Crystal; System; Functional; Remark; Decimal log of the ratio of uptake rates on oxidized Ru and on SiO₂ at 150 °C
disordered RuO2 layer on Ru(0001), with 3.8 OH per nm² (a model of ruthenium's native oxide) versus amorphous SiO2 with 4.1 OH per nm²; "initial uptake of HfCl4 after the inhibitor acetic acid (100 Pa; a layer with a one-molecule gap in each cell wherever it stays), precursor at 10 Pa"; transition-state theory on optB88-vdW//r2SCAN+rVV10 (no better than guessing on published processes); "r2SCAN+rVV10 missed its lab check on sticking probabilities; first steps on ideal surfaces, not a film's selectivity; one patch of a glass that a learned potential made; the slab has a lower form; this approach missed its lab check on selectivity; uptake on SiO2 may be too low; uptake on oxidised Ru is rough"; 0.0